First-principles data

r2SCAN+U gives Ba4Fe2WMoO12 (C2) an EFG tensor eigenvalue V_zz for Fe of 15.2 ×10²¹ V/m², an asymmetry parameter of the electric field gradient at Fe of 0.05, an EFG tensor eigenvalue V_zz for W of -4.45 ×10²¹ V/m², an asymmetry parameter of the electric field gradient at W of 0.10, an EFG tensor eigenvalue V_zz for Mo of -2.44 ×10²¹ V/m² and an asymmetry parameter of the electric field gradient at Mo of 0.05. r²SCAN predicts that tetragonal CrFSe2Si (P4/mmm) has an EFG tensor eigenvalue V_zz for Se of 24.1 ×10²¹ V/m², an asymmetry parameter of the electric field gradient at Se of 0.67, an EFG tensor eigenvalue V_zz for F of 16.4 ×10²¹ V/m² and an asymmetry parameter of the electric field gradient at F of 0.00. r2SCAN+rVV10 predicts that monoclinic hexabromodisilane (C2/m) has an EFG tensor eigenvalue V_zz for Si of -3.74 ×10²¹ V/m² and an asymmetry parameter of the electric field gradient at Si of 0.00. r²SCAN gives orthorhombic H6Li3Re (Cmc2_1) an EFG tensor eigenvalue V_zz for Re of 16.4 ×10²¹ V/m², an asymmetry parameter of the electric field gradient at Re of 0.67, a magnitude of C_Q(Re) of 767 MHz and a highest-frequency Re NQR line of 215 MHz. r²SCAN gives Ca4PdAu (C2/c) an EFG tensor eigenvalue V_zz for Pd of -6.94 ×10²¹ V/m², an asymmetry parameter of the electric field gradient at Pd of 0.66, a magnitude of C_Q(Pd) of 111 MHz and a highest-frequency Pd NQR line of 31.0 MHz. r²SCAN gives rhombohedral Ga3GeMn6Ru6 (R-3m) an EFG tensor eigenvalue V_zz for Ge of 0.65 ×10²¹ V/m², an asymmetry parameter of the electric field gradient at Ge of 0.00, a magnitude of C_Q(Ge) of 3.09 MHz and a highest-frequency Ge NQR line of 0.515 MHz. r²SCAN predicts that hexagonal Al2AuMg6 (P-62m) has an EFG tensor eigenvalue V_zz for Al of 2.46 ×10²¹ V/m², an asymmetry parameter of the electric field gradient at Al of 0.00, a magnitude of C_Q(Al) of 8.73 MHz and a highest-frequency Al NQR line of 2.62 MHz. r2SCAN+rVV10 predicts that monoclinic Ag3Ga8InSe14 (Cm) has an EFG tensor eigenvalue V_zz for In of -4.12 ×10²¹ V/m², an asymmetry parameter of the electric field gradient at In of 0.83, a magnitude of C_Q(In) of 76.8 MHz and a highest-frequency In NQR line of 12.1 MHz. r2SCAN+rVV10 gives tetragonal F4O2RbTc (P-42_1m) an EFG tensor eigenvalue V_zz for Rb of 2.39 ×10²¹ V/m², an asymmetry parameter of the electric field gradient at Rb of 0.67, a magnitude of C_Q(Rb) of 7.73 MHz, a highest-frequency Rb NQR line of 4.15 MHz, an EFG tensor eigenvalue V_zz for Tc of 11.0 ×10²¹ V/m² and an asymmetry parameter of the electric field gradient at Tc of 0.77. r²SCAN predicts that Sm2EuBeO5 (P21/c) has an EFG tensor eigenvalue V_zz for Eu of 9.00 ×10²¹ V/m², an asymmetry parameter of the electric field gradient at Eu of 0.20, a magnitude of C_Q(Eu) of 197 MHz, a highest-frequency Eu NQR line of 58.5 MHz, an EFG tensor eigenvalue V_zz for Be of -0.20 ×10²¹ V/m² and an asymmetry parameter of the electric field gradient at Be of 0.84. r²SCAN predicts that rhombohedral Cu6NiZn12 (R-3) has an EFG tensor eigenvalue V_zz for Ni of 4.57 ×10²¹ V/m², an asymmetry parameter of the electric field gradient at Ni of 0.00, a magnitude of C_Q(Ni) of 17.9 MHz, a highest-frequency Ni NQR line of 8.94 MHz, an EFG tensor eigenvalue V_zz for Cu of 2.76 ×10²¹ V/m² and an asymmetry parameter of the electric field gradient at Cu of 0.95. r²SCAN predicts that orthorhombic Ca2GeZn3 (Pmc2_1) has an EFG tensor eigenvalue V_zz for Ge of 4.20 ×10²¹ V/m², an asymmetry parameter of the electric field gradient at Ge of 0.44, a magnitude of C_Q(Ge) of 19.9 MHz and a highest-frequency Ge NQR line of 3.26 MHz. r2SCAN+U predicts that FeReF6 (C2/m) has an EFG tensor eigenvalue V_zz for Fe of 21.2 ×10²¹ V/m², an asymmetry parameter of the electric field gradient at Fe of 0.08, an EFG tensor eigenvalue V_zz for Re of -1.95 ×10²¹ V/m², an asymmetry parameter of the electric field gradient at Re of 0.60, a magnitude of C_Q(Re) of 91.6 MHz and a highest-frequency Re NQR line of 25.9 MHz. r²SCAN predicts that K6Ti2O7 (P21/c) has an EFG tensor eigenvalue V_zz for Ti of 3.23 ×10²¹ V/m², an asymmetry parameter of the electric field gradient at Ti of 0.26, a magnitude of C_Q(Ti) of 19.3 MHz and a highest-frequency Ti NQR line of 4.11 MHz. r²SCAN predicts that orthorhombic MoTi3Zn2 (Cmmm) has an EFG tensor eigenvalue V_zz for Mo of -2.97 ×10²¹ V/m², an asymmetry parameter of the electric field gradient at Mo of 0.96, a magnitude of C_Q(Mo) of 1.58 MHz and a highest-frequency Mo NQR line of 0.420 MHz. r²SCAN predicts that trigonal C2Ge2NbTi3 (P3m1) has an EFG tensor eigenvalue V_zz for Nb of 1.04 ×10²¹ V/m², an asymmetry parameter of the electric field gradient at Nb of 0.00, a magnitude of C_Q(Nb) of 8.08 MHz and a highest-frequency Nb NQR line of 1.35 MHz. r²SCAN predicts that monoclinic Ni6RhV2 (C2/m) has an EFG tensor eigenvalue V_zz for V of 0.51 ×10²¹ V/m², an asymmetry parameter of the electric field gradient at V of 0.34, a magnitude of C_Q(V) of 0.639 MHz, a highest-frequency V NQR line of 0.135 MHz, an EFG tensor eigenvalue V_zz for Rh of -11.1 ×10²¹ V/m² and an asymmetry parameter of the electric field gradient at Rh of 0.01. r²SCAN gives YCu3Te3 (Pnnm) an EFG tensor eigenvalue V_zz for Y of -6.04 ×10²¹ V/m² and an asymmetry parameter of the electric field gradient at Y of 0.06. r²SCAN gives monoclinic Cu2Fe3Pd6 (C2/m) an EFG tensor eigenvalue V_zz for Cu of 1.53 ×10²¹ V/m², an asymmetry parameter of the electric field gradient at Cu of 0.14, a magnitude of C_Q(Cu) of 8.15 MHz and a highest-frequency Cu NQR line of 4.09 MHz. r²SCAN gives orthorhombic CoFe3 (Cmcm) an EFG tensor eigenvalue V_zz for Co of -0.43 ×10²¹ V/m², an asymmetry parameter of the electric field gradient at Co of 0.20, a magnitude of C_Q(Co) of 4.40 MHz and a highest-frequency Co NQR line of 0.938 MHz. r2SCAN+U predicts that cubic Br6Cs2Pu (Fm-3m) has an EFG tensor eigenvalue V_zz for Cs of 0.48 ×10²¹ V/m², an asymmetry parameter of the electric field gradient at Cs of 0.00, a magnitude of C_Q(Cs) of 0.040 MHz, a highest-frequency Cs NQR line of 0.009 MHz, an EFG tensor eigenvalue V_zz for Br of 9.52 ×10²¹ V/m² and an asymmetry parameter of the electric field gradient at Br of 0.13. r2SCAN+rVV10 predicts that BaAgInSe3 (P21/m) has an EFG tensor eigenvalue V_zz for Ag of -0.87 ×10²¹ V/m², an asymmetry parameter of the electric field gradient at Ag of 0.65, an EFG tensor eigenvalue V_zz for Ba of 3.73 ×10²¹ V/m², an asymmetry parameter of the electric field gradient at Ba of 0.44, a magnitude of C_Q(Ba) of 21.3 MHz and a highest-frequency Ba NQR line of 11.0 MHz. r²SCAN predicts that rhombohedral Al6Ba2CuPd (R-3m) has an EFG tensor eigenvalue V_zz for Ba of -11.8 ×10²¹ V/m², an asymmetry parameter of the electric field gradient at Ba of 0.00, a magnitude of C_Q(Ba) of 67.5 MHz, a highest-frequency Ba NQR line of 33.7 MHz, an EFG tensor eigenvalue V_zz for Pd of 0.18 ×10²¹ V/m² and an asymmetry parameter of the electric field gradient at Pd of 0.00. r²SCAN gives monoclinic AgCu7 (C2/m) an EFG tensor eigenvalue V_zz for Ag of 1.29 ×10²¹ V/m² and an asymmetry parameter of the electric field gradient at Ag of 0.65.